MnFeSi2 (P4/mmm) was studied in GGA-PBEsol, where its elastic stiffness constant C13 equals 175.3 GPa, its elastic stiffness constant C33 equals 413.3 GPa, its elastic stiffness constant C44 equals 125.7 GPa, its νH equals 0.291, its polycrystalline longitudinal sound velocity equals 7.922 km/s and its polycrystalline transverse sound velocity equals 4.304 km/s.
Within GGA-PBEsol, Cu3VS3Te (R3m) is found to have an elastic stiffness constant C13 of 33.67 GPa, an elastic stiffness constant C33 of 77.03 GPa, an elastic stiffness constant C44 of 33.05 GPa, a νH of 0.256, a polycrystalline longitudinal sound velocity of 4.165 km/s and a polycrystalline transverse sound velocity of 2.384 km/s.
the Mn-Pt-Pd-Ni compound Mn2PtPdNi2 (P4/mmm) was studied in r²SCAN, where its elastic stiffness constant C13 equals 150.3 GPa, its elastic stiffness constant C33 equals 200.8 GPa, its elastic stiffness constant C44 equals 103.0 GPa, its maximum atom-resolved spin moment equals 3.962 Bohr magnetons, its νH equals 0.317 and its polycrystalline longitudinal sound velocity equals 4.923 km/s.
Within GGA-PBEsol, AuGaGeSe4 (I-4) is found to have an elastic stiffness constant C13 of 31.90 GPa, an elastic stiffness constant C33 of 61.01 GPa, an elastic stiffness constant C44 of 28.15 GPa, a νH of 0.271, a polycrystalline longitudinal sound velocity of 3.248 km/s and a polycrystalline transverse sound velocity of 1.820 km/s.
Within GGA-PBEsol, Fe3Se3S (R-3m) (remark: doubtful) is found to have an elastic stiffness constant C13 of 79.33 GPa, an elastic stiffness constant C33 of 98.99 GPa, an elastic stiffness constant C44 of 27.48 GPa, a maximum atom-resolved spin moment of 1.885 Bohr magnetons, a νH of 0.371 and a polycrystalline longitudinal sound velocity of 4.224 km/s.
Within GGA-PBEsol, the barium tantalum phosphide BaTaP2 (R-3m) is found to have an elastic stiffness constant C13 of 69.89 GPa, an elastic stiffness constant C33 of 178.5 GPa, an elastic stiffness constant C44 of 82.82 GPa, a νH of 0.261, a polycrystalline longitudinal sound velocity of 4.717 km/s and a polycrystalline transverse sound velocity of 2.683 km/s.
Within r²SCAN, NbIr2Co (P4/mmm) is found to have an elastic stiffness constant C13 of 222.6 GPa, an elastic stiffness constant C33 of 486.1 GPa, an elastic stiffness constant C44 of 216.4 GPa, a νH of 0.250, a polycrystalline longitudinal sound velocity of 5.878 km/s and a polycrystalline transverse sound velocity of 3.393 km/s.
the V-Ir-Fe compound VIr4Fe3 (I4/mmm) was studied in GGA-PBEsol (remark: not the ground state; doubtful: it relaxed to a cell whose proportions differ from the given one's by over 8%), where its elastic stiffness constant C13 equals 194.8 GPa, its elastic stiffness constant C33 equals 427.7 GPa, its elastic stiffness constant C44 equals 208.4 GPa, its maximum atom-resolved spin moment equals 2.142 Bohr magnetons, its νH equals 0.236 and its polycrystalline longitudinal sound velocity equals 5.479 km/s.